Simulation summary

Calculations on Ru-site Cl at the [1-10] symmetric tilt Σ3 (112) grain boundary in CsCl-type RuAl (most stable site, one solute atom per 0.87 nm²) with DFT-r2SCAN (remark: the host has moments that may be an artifact) yield a distance from the Cl solute to the nearest Ru atom of 2.41 angstrom, a distance from the Cl solute to the nearest Al atom of 2.43 angstrom, a net Bader charge of the Cl solute of -0.86 e and an atomic volume of the Cl solute (Voronoi) of 14.9 Å^3.
Calculations on Cl replacing Al at the coincidence heterointerface of RuAl(110) and the N-terminated (111) face of TiN (most stable site, one solute atom per 1.64 nm², matched at 13:21 surface cells, rotated by 11.3°, TiN strained by 1.7% and -1.2%) with DFT-r2SCAN (remark: an idealized interface, with no sites tried inside the TiN) yield a distance from the Cl solute to the nearest Ru atom of 2.23 angstrom, a distance from the Cl solute to the nearest N atom of 2.49 angstrom, a distance from the Cl solute to the nearest Al atom of 2.66 angstrom, a net Bader charge of the Cl solute of -0.53 e and an atomic volume of the Cl solute (Voronoi) of 12.3 Å^3.